DFT results

ordered Ba0.75Sr0.25 in Cmmm, no. 65 by r²SCAN => enthalpy of formation 0.00 eV atom⁻¹
GeCu in P6_3/mmc, no. 194 by GGA-PBEsol => enthalpy of formation 0.04 eV atom⁻¹
antiperovskite Co3PdN by PET-OMat-S (machine-learned potential) => enthalpy of formation -0.03 eV atom⁻¹
In3Al4SbAs6 in Cm by GGA-PBEsol => enthalpy of formation -0.28 eV atom⁻¹